- amorphous indium-gallium oxide (1:5 In:Ga), O atom (bonded to 1 In and 2 Ga; 3.26 Å from the defect) at interstitial H (charge -1; as a hydroxyl; nearest metals Ga at 2.6 Å, In at 2.7 Å, Ga at 2.8 Å, Ga at 2.9 Å and Ga at 3.2 Å): DFT (r2SCAN) (remark: not checked against measurements; a learned potential made the glass; metals trap two of the electrons, and in HSE06 such forms are almost never as stable as charge +1; includes a lasting rearrangement of the glass; without the cell's charged background, about 0.2 eV higher per unit of positive charge; with the core hole its sign may differ) initial-state ΔBE(O 1s) vs. the O mean in the defect-free film -0.71 eV, initial-state oxygen 1s core-electron binding energy minus that of the same atom without the defect -0.05 eV
- amorphous Ga-Zn oxide (Ga:Zn = 5:1), O atom (bonded to 2 Ga and 1 Zn; 3.49 Å from the defect) at interstitial H (charge -1; as a hydroxyl; nearest metals Zn at 2.5 Å, Ga at 2.5 Å, Ga at 2.6 Å, Ga at 2.6 Å and Ga at 2.8 Å): DFT (r2SCAN) (remark: not checked against measurements; a learned potential made the glass; metals trap two of the electrons; without the cell's charged background, about 0.2 eV higher per unit of positive charge; with the core hole its sign may differ) initial-state ΔBE(O 1s) vs. the O mean in the defect-free film -0.32 eV, initial-state oxygen 1s core-electron binding energy minus that of the same atom without the defect -0.05 eV
- amorphous InGaZnO4, O atom (bonded to 2 Ga and 1 Zn; 3.20 Å from the defect) at an O vacancy with one H 2.2 Å away (charge -1; as H on metal; the missing O was bonded to 1 Ga and 2 Zn; the metals nearest to the vacant site are Zn at 1.6 Å, Ga at 1.7 Å, Zn at 1.7 Å, Zn at 2.7 Å and Zn at 3.3 Å): DFT (r2SCAN) (remark: not checked against measurements; a learned potential made the glass; it may ionize in a larger cell; metals trap two of the electrons, and in HSE06 such forms are almost never as stable as charge +1; without the cell's charged background, about 0.2 eV higher per unit of positive charge; with the core hole its sign may differ) initial-state ΔBE(O 1s) vs. the O mean in the defect-free film 0.34 eV, initial-state oxygen 1s core-electron binding energy minus that of the same atom without the defect 0.23 eV
- amorphous indium-zinc oxide (1:1 In:Zn), O atom (bonded to 3 In and 1 Zn; 3.92 Å from the defect) at interstitial H (charge +1; as a hydroxyl; nearest metals In at 2.4 Å, Zn at 2.4 Å, In at 2.7 Å, Zn at 2.7 Å and In at 2.7 Å): DFT (r2SCAN) (remark: not checked against measurements; a learned potential made the glass; without the cell's charged background, about 0.2 eV higher per unit of positive charge; with the core hole its sign may differ) initial-state ΔBE(O 1s) vs. the O mean in the defect-free film 0.57 eV, initial-state oxygen 1s core-electron binding energy minus that of the same atom without the defect 0.12 eV